DFT results

RbMgTaO4 (space group P21/m) / HSE / formation enthalpy -2.66 eV atom⁻¹
intermetallic Ca2ScAl3 (space group P63/mmc) / r²SCAN / ρ_calc 2.41 g cm⁻³ / formation energy with respect to competing phases 104 meV per atom / cohesion energy 3.43 eV atom⁻¹ / Fermi-level density of states 0.83 per eV per atom
GaTaB2O6 (space group R-3) / DD-r²SCANH with spin-orbit coupling / calculated E_gap 5.03 eV
RbCuO (rubidium copper oxide) (space group I4/mmm) / r²SCAN+rVV10 / K0 33 GPa